{"formula": "scandium indium telluride (ScInTe2)", "sg": "No. 164", "case": "3 + 3 superlattice", "xc": "DFT (LDA)", "remark": "doubtful: it includes the strain energy of another functional's geometry", "formation enthalpy [eV atom⁻¹]": -0.8}